Calculated properties

Crystal	Method	Remark	Formation energy when neutral (Ti-rich, with Cl from Cl2 gas) [eV]	Formation energy when neutral (S-rich, with Cl from Cl2 gas) [eV]
Cl on an outer site of S in free-standing monolayer TiS3	r2SCAN+rVV10	a lower bound, as the guest's own compounds aren't counted; not checked against measurements	-1.31	0.18